compound  system  method  remark  Bader charge of the attacked La [e]  Bader charge of the leaving O [e]
amorphous LaAlO3  reaction La-O + H2O → La-OH + H-O of one molecule with one La-O bond, at one 2.5 Å bond picked as typical, with the attacked La bonded to 8 O, and the leaving O to 1 Al and 3 La at angles of 92°, 98° and 104° to the bond, before the molecule comes  r²SCAN+rVV10  a learned potential made the glass  2.16  -1.51